compound & space group & method & shear modulus (VRH average) [GPa] & Young's modulus (Voigt–Reuss–Hill average) [GPa] & maximum zone-centre phonon frequency ω$_{max}$ of the modelled cell [1/cm] & Poisson's ratio (Hill) & v$_{L}$ (polycrystal) [km s⁻¹] & transverse acoustic velocity v$_{T}$ in polycrystalline form [km s⁻¹] \\
\hline
Pb6SeSTe4 & Cmmm, orthorhombic & PBEsol & 27.05 & 68.16 & 176.6 & 0.260 & 3.184 & 1.814 \\